DFT results

Calculations on a Ge monomer on Mo(100) with r2SCAN+rVV10 (remark: this method missed its lab check on barriers; the slab's magnetism may be an artefact) yield a lowest hopping diffusion barrier of 1.675 eV and an energy barrier for the exchange mechanism with a surface atom of 1.960 eV.
Calculations on a single Mo atom adsorbed on the Pt(111) surface at a biaxial tensile strain of 3% with r2SCAN+rVV10 (remark: not checked against measurements; the slab's magnetism may be an artefact) yield a lowest hopping diffusion barrier of 0.662 eV.
With PBEsol, we obtain for a single W atom adsorbed on the Rh(111) surface at a biaxial tensile strain of 1.5% (remark: not checked against measurements) a lowest hopping diffusion barrier of 0.471 eV.
With r2SCAN+rVV10, we obtain for a Sb monomer on Ir(111) (remark: this method missed its lab check on barriers) a lowest hopping diffusion barrier of 0.331 eV.
With RPBE, we obtain for a single Si adatom on Nb(100) (remark: the same calculation in r2SCAN+rVV10 missed its lab check on barriers) a lowest hopping diffusion barrier of 1.847 eV and an energy barrier for the exchange mechanism with a surface atom of 1.861 eV.
With r2SCAN+rVV10, we obtain for a Hf monomer on Al(110) (remark: this method missed its lab check on barriers; a lower route may have been missed; the adatom is metastable, as it's lower once it enters or rearranges the surface; it may sink or react before it hops) a lowest hopping diffusion barrier of 2.300 eV.